Computed values

the IrRhMg4Ge2 (10-11) surface in P-6m2 (Mg-terminated, with Mg, MgGe and Ir beneath) was studied in r²SCAN, where its vacuum work function equals 3.4 eV.